Simulation summary

Crystal; Space group; Case; Method; Remark; Average Poisson strain [%]
NaGe5; P-421m; +1% uniaxial strain along [110]; r²SCAN; -; -0.121
Co-Cu-Al compound Co2Cu2Al; No. 44; -0.5% strain applied along the [100] axis; GGA-PBEsol; doubtful; 0.187
ScGe2SbTe5; P3m1; -1% uniaxial strain along [1-100]; rev-vdW-DF2; -; 0.287
Fe2SeTe; P4/nmm; +3% uniaxial strain along [110]; PBE+D3(BJ); -; -0.780
magnesium cadmium zinc oxide MgCdZn8O10; No. 156; +1% strain applied along the [1-100] axis; GGA-PBEsol; -; -0.363
YNbN2S; P-6m2; -0.5% uniaxial strain along [0001]; GGA-PBEsol; -; 0.129
tantalum tungsten molybdenum nitride TaWMo2N4; No. 156; +1% strain applied along the [0001] axis; GGA-PBEsol; -; -0.238
WC-type niobium mononitride; -; -1% strain applied along the [0001] axis; DFT-LDA; -; 0.188
Fe-Pt-Pd compound Fe12Pt3Pd; No. 139; -1% strain applied along the [001] axis; GGA-PBEsol; -; 0.456
stannite Cu2CdSiTe4; -; +0.8% strain applied along the [110] axis; GGA-PBEsol; doubtful; -0.275
Mn-Fe-Co compound MnFeCo; No. 156; +0.8% strain applied along the [11-20] axis; GGA-PBEsol; -; -0.151
B5P3As2; No. 160; -1.5% strain applied along the [0001] axis; GGA-PBEsol; -; 0.161